{"compound": "lanthanum nickel palladium germanide (La2Ni4PdGe3)", "space_group": "P-4m2, #115", "method": "r2SCAN meta-GGA", "magnitude of C_Q(Pd) [MHz]": 79.9, "max. NQR freq. (Pd) [MHz]": 24.0}
{"compound": "Sc4Ir7Ga6 intermetallic", "space_group": "Im-3m, #229", "method": "r2SCAN meta-GGA", "magnitude of C_Q(Ga) [MHz]": 8.22, "max. NQR freq. (Ga) [MHz]": 4.11}
{"compound": "LaPd2Au3", "space_group": "Imm2", "method": "r2SCAN meta-GGA", "magnitude of C_Q(Pd) [MHz]": 174, "max. NQR freq. (Pd) [MHz]": 52.2}
{"compound": "Ba2MgAg6Al intermetallic", "space_group": "R-3m, #166", "method": "r2SCAN meta-GGA", "magnitude of C_Q(Al) [MHz]": 7.47, "max. NQR freq. (Al) [MHz]": 2.24}
{"compound": "strontium gallium silicide (SrGaSi)", "space_group": "P-6m2, #187", "method": "r2SCAN meta-GGA", "magnitude of C_Q(Ga) [MHz]": 2.76, "max. NQR freq. (Ga) [MHz]": 1.38, "zz component of the Si electric-field-gradient tensor in its principal axis system [×10²¹ V/m²]": -1.52, "Si quadrupolar asymmetry parameter η_Q": 0.00}
{"compound": "titanium tantalum carbide (Ti4Ta2C5)", "space_group": "C2/m, #12", "method": "r2SCAN meta-GGA", "magnitude of C_Q(Ta) [MHz]": 1765, "max. NQR freq. (Ta) [MHz]": 376}
{"compound": "CsCu2Mn3Te6", "space_group": "C2/m", "method": "r2SCAN+rVV10", "magnitude of C_Q(Cu) [MHz]": 6.30, "max. NQR freq. (Cu) [MHz]": 3.31}
{"compound": "strontium bismuth neptunium oxide (SrBiNpO6)", "space_group": "P-31c, #163", "method": "r2SCAN meta-GGA", "magnitude of C_Q(O) [MHz]": 2.06, "max. NQR freq. (O) [MHz]": 0.561}
{"compound": "K2Th(BO3)2", "space_group": "R-3m, #166", "method": "r2SCAN meta-GGA", "magnitude of C_Q(Th) [MHz]": 1376, "max. NQR freq. (Th) [MHz]": 413, "zz component of the B electric-field-gradient tensor in its principal axis system [×10²¹ V/m²]": 2.67, "B quadrupolar asymmetry parameter η_Q": 0.00, "magnitude of C_Q(B) [MHz]": 2.62, "max. NQR freq. (B) [MHz]": 1.31}
{"compound": "zirconium palladium antimonide (ZrPd6Sb)", "space_group": "P4/mmm, #123", "method": "r2SCAN meta-GGA", "magnitude of C_Q(Sb) [MHz]": 26.0, "max. NQR freq. (Sb) [MHz]": 7.81}
{"compound": "Mn2NiRh5 intermetallic", "space_group": "Pbam, #55", "method": "r2SCAN meta-GGA", "magnitude of C_Q(Ni) [MHz]": 4.01, "max. NQR freq. (Ni) [MHz]": 2.17}
{"compound": "Ba2Rh4Sn3Bi intermetallic", "space_group": "P-4m2, #115", "method": "r2SCAN meta-GGA", "magnitude of C_Q(Bi) [MHz]": 381, "max. NQR freq. (Bi) [MHz]": 63.5}
{"compound": "C12H20Ge2O2", "space_group": "P2_1/c, #14", "method": "r2SCAN+rVV10", "magnitude of C_Q(O) [MHz]": 12.1, "max. NQR freq. (O) [MHz]": 3.52}
{"compound": "ThGa2", "space_group": "P6/mmm", "method": "r2SCAN meta-GGA", "magnitude of C_Q(Ga) [MHz]": 9.36, "max. NQR freq. (Ga) [MHz]": 4.68}
{"compound": "MgPt2Ga intermetallic", "space_group": "I4/mmm, #139", "method": "r2SCAN meta-GGA", "magnitude of C_Q(Ga) [MHz]": 5.75, "max. NQR freq. (Ga) [MHz]": 2.88}
{"compound": "lithium magnesium bromide (LiMgBr3)", "space_group": "C2/m, #12", "method": "r2SCAN+rVV10", "magnitude of C_Q(Mg) [MHz]": 1.63, "max. NQR freq. (Mg) [MHz]": 0.484}
{"compound": "LiBa2N", "space_group": "P42/nmc", "method": "r2SCAN+rVV10", "magnitude of C_Q(N) [MHz]": 0.418, "max. NQR freq. (N) [MHz]": 0.331}
{"compound": "V3Mo2Ru intermetallic", "space_group": "P4/mmm, #123", "method": "r2SCAN meta-GGA", "magnitude of C_Q(Ru) [MHz]": 55.3, "max. NQR freq. (Ru) [MHz]": 16.6}
{"compound": "rubidium potassium iron chloride (RbKFe2Cl8)", "space_group": "C2/m, #12", "method": "r2SCAN+U+rVV10", "magnitude of C_Q(K) [MHz]": 2.58, "max. NQR freq. (K) [MHz]": 1.32, "zz component of the Fe electric-field-gradient tensor in its principal axis system [×10²¹ V/m²]": -1.85, "Fe quadrupolar asymmetry parameter η_Q": 0.60}
{"compound": "VZn intermetallic", "space_group": "P4/mmm, #123", "method": "r2SCAN meta-GGA", "magnitude of C_Q(Zn) [MHz]": 18.0, "max. NQR freq. (Zn) [MHz]": 5.41}
{"compound": "lithium calcium plutonium fluoride (LiCaPuF8)", "space_group": "C2, #5", "method": "r2SCAN+U", "magnitude of C_Q(Ca) [MHz]": 1.73, "max. NQR freq. (Ca) [MHz]": 0.370}
{"compound": "thallium silver nickel fluoride (TlAg2NiF8)", "space_group": "P2/m, #10", "method": "r2SCAN+U", "magnitude of C_Q(Ni) [MHz]": 11.5, "max. NQR freq. (Ni) [MHz]": 5.74}
{"compound": "lanthanum rhodium aluminum germanide (LaRhAl4Ge2)", "space_group": "P4/mmm, #123", "method": "r2SCAN meta-GGA", "magnitude of C_Q(Ge) [MHz]": 23.7, "max. NQR freq. (Ge) [MHz]": 3.96}
{"compound": "VCu2 intermetallic", "space_group": "I4/mmm, #139", "method": "r2SCAN meta-GGA", "magnitude of C_Q(Cu) [MHz]": 1.42, "max. NQR freq. (Cu) [MHz]": 0.709}